Computed values

Within r2SCAN, magnesium iron rhodium boride (Mg2FeRh5B2) (P4/mbm, no. 127) is found to have a mean net atomic charge of Mg from Bader analysis of 1.63 e, a mean net atomic charge of Fe from Bader analysis of 0.59 e, a mean net atomic charge of Rh from Bader analysis of -0.76 e and a mean net atomic charge of B from Bader analysis of -0.03 e.